GaNi₆W (space group P4/mmm), Al substituting for Ga, 1 in 4 by DFT-HSE06 → near-Fermi-level density of states (DOS, window half-width ≈ 0.4 eV) 0.525 states/eV per atom
Co3NiAl4 (space group P4/mmm) by DFT-HSE06 → near-Fermi-level density of states (DOS, window half-width ≈ 0.4 eV) 0.216 states/eV per atom, spin polarisation near the Fermi level -6.02 %, maximum local spin moment 1.135 μB
AlCu₃Ti₂ (space group P6₃/mmc) by DFT (LDA) → near-Fermi-level density of states (DOS, window half-width ≈ 0.4 eV) 0.990 states/eV per atom, spin polarisation near the Fermi level 17.84 %, maximum local spin moment 1.044 μB
AgCu₄Pt (space group C2/m) by DFT-PBEsol → near-Fermi-level density of states (DOS, window half-width ≈ 0.4 eV) 0.346 states/eV per atom, PtCu₅–PtAg₅ mixing energy (C2/m endmembers as reference) 18.41 meV per atom
CoSb₂Ti₆ (space group P6̄2m), neutral Sb-on-Ti antisite defect (14-fold site), 27-atom cell by DFT-PBEsol → near-Fermi-level density of states (DOS, window half-width ≈ 0.4 eV) 0.892 states/eV per atom
Se₇TaTeZr₃ (space group Cm), neutral Zr self-interstitial, 36-atom cell by rev-vdW-DF2 → near-Fermi-level density of states (DOS, window half-width ≈ 0.4 eV) 0.353 states/eV per atom
TeTi₃ (space group P1), Se substituting for Te, 1 in 8 by OFR2 → near-Fermi-level density of states (DOS, window half-width ≈ 0.4 eV) 0.870 states/eV per atom
Cu₁₂Nb₂Ti (space group I4/m) by EV93 → near-Fermi-level density of states (DOS, window half-width ≈ 0.4 eV) 0.584 states/eV per atom
NbPt₉Sc₂ (space group P4/mmm), Ni substituting for Pt (site 2 of 4), 1 in 18 by DFT-HSE06 → near-Fermi-level density of states (DOS, window half-width ≈ 0.4 eV) 0.311 states/eV per atom
C₂PtV₅ (space group Immm) by DFT-HSE06 → near-Fermi-level density of states (DOS, window half-width ≈ 0.4 eV) 0.550 states/eV per atom
As₂Ru₃ (space group P3̄m1) by DFT-r2SCAN → near-Fermi-level density of states (DOS, window half-width ≈ 0.4 eV) 0.642 states/eV per atom
ordered Hf₀.₅Zr₀.₂₅Ti₀.₂₅Te₂, neutral Te vacancy defect (next to 2 Hf and 1 Ti) in a sheet, 36-atom cell by DFT-PBEsol → near-Fermi-level density of states (DOS, window half-width ≈ 0.4 eV) 0.393 states/eV per atom
PtNi5Al6 (space group Pmmm), neutral Pt-on-Al antisite (next to 6 Al and 8 Ni), 24-atom cell by DFT-r2SCAN → near-Fermi-level density of states (DOS, window half-width ≈ 0.4 eV) 0.465 states/eV per atom
Ag₂FeLa₅ (space group Pbam) by DFT (LDA) → near-Fermi-level density of states (DOS, window half-width ≈ 0.4 eV) 1.167 states/eV per atom
CNP₂V₄ (space group P3̄m1), O substituting for N, 1 in 4 by DFT (LDA) → near-Fermi-level density of states (DOS, window half-width ≈ 0.4 eV) 0.645 states/eV per atom
AlNZr₃ (space group Cmcm), Pb substituting for Zr (14-fold site), 8.33% Pb by DFT-r2SCAN → near-Fermi-level density of states (DOS, window half-width ≈ 0.4 eV) 0.528 states/eV per atom
AuGa (space group Pnma), Pb substituting for Ga, 1 in 16 by DFT-HSE06 (remark: doubtful: it relaxed to a cell whose proportions differ from the given one's by over 8%) → near-Fermi-level density of states (DOS, window half-width ≈ 0.4 eV) 0.219 states/eV per atom
Ba₂Fe₃O₈Y (space group P4/mmm) by r2SCAN+rVV10 (remark: not the ground state) → near-Fermi-level density of states (DOS, window half-width ≈ 0.4 eV) 0.180 states/eV per atom, spin polarisation near the Fermi level -57.13 %, maximum local spin moment 3.843 μB [lab value: ordered moment 3.8 μB (for Fe, 10 K, neutron diffraction)]
WVS3Te (space group P3m1), P substituting for S (site 5 of 6), 1 in 18 by DFT-PBEsol → near-Fermi-level density of states (DOS, window half-width ≈ 0.4 eV) 0.351 states/eV per atom, spin polarisation near the Fermi level -12.59 %, cell spin magnetic moment 2.411 μB, maximum local spin moment 0.881 μB
FeGaIr (space group P6̄2m), neutral Ir-on-Ga antisite defect, 27-atom cell by r2SCAN+rVV10 → near-Fermi-level density of states (DOS, window half-width ≈ 0.4 eV) 0.479 states/eV per atom, spin polarisation near the Fermi level -22.10 %, cell spin magnetic moment 30.7 μB, maximum local spin moment 3.295 μB
S₇SeVW₃ (space group Pm) by HSE06+D3(BJ) → near-Fermi-level density of states (DOS, window half-width ≈ 0.4 eV) 0.198 states/eV per atom
AlC₂Zr₃ MAX phase (space group P6₃/mmc), Ge substituting for C, 6.25% Ge by v2-sregTM → near-Fermi-level density of states (DOS, window half-width ≈ 0.4 eV) 0.305 states/eV per atom
tungsten diarsenide (WAs₂) (space group C2/m), Br substituting for As (6-fold site), 4.17% Br by DFT-PBEsol → near-Fermi-level density of states (DOS, window half-width ≈ 0.4 eV) 0.454 states/eV per atom
ordered Sc₂P₀.₅As₀.₅Bi (space group Imma) by DFT-PBEsol → near-Fermi-level density of states (DOS, window half-width ≈ 0.4 eV) 0.271 states/eV per atom
C49 zirconium disilicide by AM05 → near-Fermi-level density of states (DOS, window half-width ≈ 0.4 eV) 0.254 states/eV per atom
Co₃Cu₃Pt₂ (space group Pmmm) by DFT-PBEsol → near-Fermi-level density of states (DOS, window half-width ≈ 0.4 eV) 1.119 states/eV per atom, spin polarisation near the Fermi level -67.45 %, maximum local spin moment 1.843 μB
ordered Zr₀.₅Ti₀.₅Au₃ (space group C2/m), Na substituting for Zr, 1 in 4 by DFT-PBEsol → near-Fermi-level density of states (DOS, window half-width ≈ 0.4 eV) 0.604 states/eV per atom
GaRhZr₄ (space group I422) by DFT-r2SCAN → near-Fermi-level density of states (DOS, window half-width ≈ 0.4 eV) 0.947 states/eV per atom
D022 Pd₃Ta, Mg substituting for Pd (site 1 of 2), 1 in 27 by r2SCAN+SOC → near-Fermi-level density of states (DOS, window half-width ≈ 0.4 eV) 0.385 states/eV per atom
TiCoGe (space group P31m), Pd substituting for Ge (next to 3 Co and 6 Ti), 1 in 9 by PBEsol+SOC → near-Fermi-level density of states (DOS, window half-width ≈ 0.4 eV) 0.788 states/eV per atom, cell spin magnetic moment 6.138 μB, maximum local spin moment 1.005 μB, largest absolute orbital contribution to an atom's magnetic moment 0.044 μB
Ga5Al7 (space group C2/m) by HSE03 → near-Fermi-level density of states (DOS, window half-width ≈ 0.4 eV) 0.363 states/eV per atom
MgTi3C (space group Pm-3m), Ag substituting for Mg, 1 in 7 by DFT (LDA) → near-Fermi-level density of states (DOS, window half-width ≈ 0.4 eV) 0.696 states/eV per atom